Calculated properties

substitutional Mo on Si sites at the (011) twin boundary of MnP-type NiSi, solute swapped for a Si atom 0.9 Å from the plane of the boundary, one per 0.66 nm² of boundary area; r²SCAN (remark: not checked against measurements); energy change on moving the solute from a substitutional site in bulk NiSi to the segregation site -0.02 eV